DFT results

ORb$_{2}$S$_{2}$Si in C2/m; r2SCAN+rVV10; mean atoms-in-molecules (AIM) basin volume for Rb: 28.9 Å³; mean atoms-in-molecules (AIM) basin volume for Si: 4.5 Å³; mean atoms-in-molecules (AIM) basin volume for O: 20.0 Å³; mean atoms-in-molecules (AIM) basin volume for S: 38.2 Å³
BaH$_{3}$Rh in C222$_{1}$; DFT (r2SCAN); mean atoms-in-molecules (AIM) basin volume for Ba: 26.2 Å³; mean atoms-in-molecules (AIM) basin volume for Rh: 24.6 Å³; mean atoms-in-molecules (AIM) basin volume for H: 7.4 Å³